DFT results

compound & space group & method & formation energy per atom [eV per atom] \\
\hline
orthorhombic Sc₃Hf₂Cu₃ & Immm, orthorhombic & r2SCAN & -0.15 \\